Sc₂InN₃ (I4/mmm)
functional: DFT (PBEsol)
remark: doubtful
mean electron mass: 0.28 m_e

TiTaW₂ (P4mm)
functional: DFT (PBEsol)
elastic Debye temperature: 295.3 K